First-principles data

When the (21-31) twin boundary in hcp Zr is calculated with r2SCAN (remark: not checked against measurements; r2SCAN puts another bulk phase lower; may depend on the cell's size; the boundary is a wide layer), the W$_{sep}$ referenced to bulk-cut surfaces after relaxation is 2.97 J m⁻².
When the Σ73 (981)[-111] symmetric tilt grain boundary in bcc Mo is calculated with r2SCAN (remark: not checked against measurements), the W$_{sep}$ referenced to bulk-cut surfaces after relaxation is 4.78 J m⁻² and the work of cohesion of the perfect crystal across the grain-boundary planes is 6.26 J m⁻².